When tantalum (Im-3m) is calculated with Eliashberg theory (on r²SCAN's linear response, with PBEsol's spin-orbit correction), the ξ_clean (r²SCAN, incl. spin-orbit coupling correction, if any) is 46 nm, the λ⟨ω²⟩ (r2SCAN, with any SOC correction) is 187 meV² and the r2SCAN logarithmically averaged phonon energy ħω_log, with the spin-orbit coupling correction if any is 12.1 meV.

When tin sesquiselenide (Pnma) is calculated with DFT-HSE06, the theoretical bandgap energy is 0.65 eV.